RPBE//rev-vdW-DF2 gives the reaction cyclo[CCCHCHCH]* → CHCHCCCH* on Co/Si-terminated CoSi(100) precovered with 16.2 Si per nm² (simulation cell of 1.17 nm² in the surface plane) (remark: the surface itself rearranges; the layer rearranges into a lower form than its reference; an adsorbed state may be short-lived; the barrier may be far too high, as the path may not begin at the reactant's lowest pose; the layer is metastable) a reverse activation barrier from the adsorbed product of 1.97 eV.